HSE06 gives Ba2IrO4 (I4/mmm) (-1% equibiaxial strain in (110)) (remark: without LO-TO splitting) a highest optical phonon frequency at Γ of 594 cm^-1.